DFT results

At the rev-vdW-DF2//r2SCAN+rVV10 level, the etch step (*Ge)2GeF2 + H2O(g) → (*Ge)GeF2(OH) + *GeH (H2O breaking the Ge-Ge back bond; once the site has reacted with 1 HF) on Ge(111), with one H on each top Ge atom (1.25 nm² cell) (remark: r2SCAN+rVV10 missed its lab check on barriers) shows an activation barrier (from the adsorbed state) of 1.42 eV, a transition-state energy (relative to the separated reactants) of 1.12 eV and a reverse barrier of 0.86 eV. At the r2SCAN+rVV10 level, the reaction AsH3(g) → AsH2* + H* (dissociative adsorption; AsH2 goes to the Si atom and H to the Ge atom) at the two atoms of one dimer (bare Si and bare Ge) on clean, fully strained Si0.5Ge0.5(001)-2×1, lattice-matched in plane to Si (strain −2.0%) (2.36 nm² slab cell) (remark: this method missed its lab check on barriers; one random arrangement of the alloy) shows an activation barrier (from the adsorbed state) of 0.68 eV, a transition-state energy (relative to the separated reactants) of -0.29 eV and a reverse barrier of 1.70 eV. At the ωB97M-V//r2SCAN+rVV10 level, the reaction O-H* + Ti(OMe)4 → O-Ti(OMe)3* + MeOH (first ligand exchange) on OH-terminated anatase TiO2(001) with 4.7 terminal OH groups per nm² (1.28 nm² slab cell) (remark: r2SCAN+rVV10 missed its lab check on barriers; a higher saddle may lie on the way) shows an activation barrier (largest rise from a minimum to a saddle) of 1.00 eV, a transition-state energy (relative to the separated reactants) of -1.38 eV, a reverse barrier (largest rise from a minimum to a saddle) of 0.15 eV and an overall barrier (largest rise from any state to a later one, desorption included) of 1.16 eV. According to ωB97M-V//r2SCAN+rVV10, the ligand transfer F* + AlH(CH3)2 → H* + AlF(CH3)2, which hands H to a top Si atom (originally bonded to 3 O and 1 F) on α-cristobalite SiO2(101) at a surface fluorine density of 4.9 nm⁻² (lateral cell area of 1.63 nm²) (remark: r2SCAN+rVV10 missed its lab check on barriers; a higher saddle may lie on the way) has an activation barrier (from the adsorbed state) of 0.23 eV, a transition-state energy (relative to the separated reactants) of -0.30 eV, a reverse barrier (from the adsorbed products) of 0.81 eV and an overall barrier (largest rise from any state to a later one, desorption included) of 0.60 eV. At the r2SCAN+rVV10 level, the reaction SiH2(g) → SiH2* (addition to dangling bonds; the Si atom bridges the two sites) at the two atoms of one dimer (bare C and bare C) on otherwise H-covered diamond(001)-2×1 (1.01 nm² cell) (remark: this method missed its lab check on barriers; no saddle was found) shows an activation barrier (from the start of the path) of 0.00 eV. According to r2SCAN+rVV10, the ligand transfer F* + Zn(CH3)2 → CH3* + ZnF(CH3), which hands CH3 to a top Al atom (originally bonded to 2 O and 2 F) on fluorinated α-Al2O3 (0001) surface with an F coverage of 10.2 nm⁻² (lateral cell area of 1.37 nm²) (remark: this method missed its lab check on barriers; the starting site has a lower form) has an activation barrier (from the adsorbed state) of 0.10 eV, a transition-state energy (relative to the separated reactants) of -0.59 eV and a reverse barrier (from the adsorbed products) of 0.05 eV. According to RPBE//r2SCAN+rVV10, the reaction N-Ti(NH2)2(NMe2)* + NH3 → N-Ti(NH2)3* + HNMe2 (co-reactant's ligand exchange; following N-H* + Ti(NMe2)4 → N-Ti(NMe2)3* + HNMe2 and then N-Ti(NMe2)3* + NH3 → N-Ti(NH2)(NMe2)2* + HNMe2 and then N-Ti(NH2)(NMe2)2* + NH3 → N-Ti(NH2)2(NMe2)* + HNMe2; the grafted Ti is bonded to one NH of the surface) on β-Si3N4(0001) with 6.0 NH2 and 6.0 NH per nm² (1.50 nm² cell) (remark: r2SCAN+rVV10 missed its lab check on barriers) has an activation barrier (from the adsorbed state) of 1.13 eV, a transition-state energy (relative to the separated reactants) of 1.23 eV, a reverse barrier (from the adsorbed products) of 0.22 eV and an overall barrier (largest rise from any state to a later one, desorption included) of 1.23 eV. According to ωB97M-V//r2SCAN+rVV10, the reaction GeH4(g) + NH2* → NH(GeH3)* + H2(g) (exchange with a surface group; the molecule's Ge atom gives one of its own H atoms to the leaving group, and takes the surface's) at a surface Al atom on otherwise clean AlN(10-10) surface (neighbouring N capped by H, 1.23 nm² simulation cell) (remark: not checked against measurements; a lower path may exist; the reference surface relaxed to a lower form; the surface rearranged as it relaxed) has an activation barrier (from an intermediate) of 3.61 eV, a transition-state energy (relative to the separated reactants) of 2.52 eV and a reverse barrier (from the adsorbed products) of 2.55 eV. At the RPBE//r2SCAN+rVV10 level, the reaction Br* + H* → HBr(g) (recombinative desorption) at the two atoms of one dimer (Ge-Br and Sn-H) on Ge(001)-(2×1), bare except at the reaction site (2.56 nm² slab cell) (remark: r2SCAN+rVV10 missed its lab check on barriers) shows an activation barrier of 1.19 eV, a reverse barrier (from the adsorbed products) of 0.10 eV and an overall barrier (largest rise from any state to a later one, desorption included) of 1.19 eV. At the rev-vdW-DF2//r2SCAN+rVV10 level, the etch step OH(g) → OH (on its neighbour Si and a further Si), with the surface's Si-Si parted (the first reaction of OH• near the Si-Si back bond of (*Si)2Si(OH)2; once the site has reacted with 1 H2O) on Si(111) covered by 1 ML H (one per top Si atom) (lateral cell area of 1.15 nm²) (remark: r2SCAN+rVV10 missed its lab check on barriers; a barrierless path may exist; a lower path may exist; another bond may react more easily; its electronic state is in doubt; semilocal DFT tends to lower or remove radicals' barriers) shows an activation barrier (from the start of the path) of 0.33 eV, a transition-state energy (relative to the separated reactants) of -1.99 eV, a reverse barrier of 0.01 eV and an overall barrier (largest rise from any state to a later one) of 0.33 eV. At the RPBE//r2SCAN+rVV10 level, the etch step SF6(g) → 2 F (each on 1 Ni) + SF4 (on 1 Ni), where the SF4 is held only through its F, with no bond from its S to the surface (SF6 breaking its S-F bond) on bare NiO(100) (1.38 nm² cell) (remark: not checked against measurements; a barrierless path may exist; a spin crossing wasn't calculated; a structure isn't fully relaxed; its electronic state is in doubt; no Hubbard U) shows an activation barrier (from the adsorbed state) of 0.17 eV, a transition-state energy (relative to the separated reactants) of 0.45 eV, a reverse barrier of 1.74 eV and an overall barrier (largest rise from any state to a later one) of 0.45 eV. According to rev-vdW-DF2//r2SCAN+rVV10, the etch step *NbCl3 + *Cl → NbCl4(g) (the Nb is an adatom, and takes Cl from the terrace) on Nb(110) bearing 3.3 terrace Cl per nm² (lateral cell area of 1.23 nm²) (remark: not checked against measurements; a higher saddle may lie on the way; the saddle may be that of another motion) has an activation barrier of 0.39 eV and a reverse barrier (from the adsorbed products) of 0.22 eV. At the HSE06-D3(BJ)//r2SCAN+rVV10 level, the reaction O-H* + Sn(NMe2)4 → O-Sn(NMe2)3* + HNMe2 (first ligand exchange) on hydroxylated β-Ga2O3(010), with 5.8 terminal OH and 5.8 bridging OH per nm² (1.37 nm² cell) (remark: r2SCAN+rVV10 missed its lab check on barriers; a lower path may exist) shows an activation barrier (from the adsorbed state) of 0.33 eV, a transition-state energy (relative to the separated reactants) of -1.12 eV and a reverse barrier (from the adsorbed products) of 0.53 eV. According to r2SCAN on r2SCAN+rVV10 geometries, the reaction Si-O + HBr → Si-Br + H-O of one molecule with one Si-O bond in amorphous La2Si2O7 (at one 1.66 Å bond picked for a low transition state, with the attacked Si bonded to 4 O, and the leaving O to 2 Si at an angle of 123° to the bond) (remark: barely checked against measurements; a learned potential made the glass; other bonds change too; probably about 0.2 eV too low, to judge by coupled cluster on molecules; the search is unsure in glasses with a metal; the highest of 2 saddles; the molecule is no longer intact at the start) has an activation barrier (from the molecule's lowest state beside the bond) of 0.45 eV. At the r2SCAN on r2SCAN+rVV10 geometries level, the reaction Si-Si + H2S → Si-SH + H-Si of one molecule with one Si-Si bond in hydrogenated amorphous silicon, with 10% H (modelled as H12Si108) (mean over 3 typical bonds) (remark: barely checked against measurements; a learned potential made the glass; probably about 0.2 eV too low, to judge by coupled cluster on molecules; many such bonds gave no path; at some sites the attacked bond doesn't fully break; at some sites it includes the molecule's move from another atom, where it may react more easily) shows an activation barrier (from the molecule's lowest state beside the bond) of 1.04 eV. At the HSE06-D3(BJ)//r2SCAN+rVV10 level, the ligand transfer F* + In(CH3)3 → CH3* + InF(CH3)2, which hands CH3 to a top Hf atom (originally bonded to 6 F) on HfF4(100) (1.52 nm² cell) (remark: r2SCAN+rVV10 missed its lab check on barriers) shows an activation barrier (from the adsorbed state) of 0.09 eV, a transition-state energy (relative to the separated reactants) of -0.85 eV and a reverse barrier (from the adsorbed products) of 0.09 eV.